Computed values

optB88-vdW//rev-vdW-DF2 gives SiN(C(CH3)(NCH3))(CH3) adsorbed on the Ru(0001) surface (remark: the same calculation in rev-vdW-DF2 missed its lab check) a formation energy referenced to gas-phase CH4, NH3, SiH4 and H2 of 1.58 eV.
RPBE//rev-vdW-DF2 gives adsorbed Zn(C2H5)2F on Mo(110) (remark: the same calculation in rev-vdW-DF2 missed its lab check; a bond is so stretched that an adsorbate may be little more than its pieces; some starts fell apart, so it may be short-lived) a formation energy w.r.t. Zn(s) + CH4(g) + HF(g) + H2(g) of 2.78 eV.